| Compound | Case | Theory | Calculated band gap [eV] |
|---|---|---|---|
| WMo | (100) film, about 8 Å thick, with Ru for the outermost Mo | LDA | 0.00 |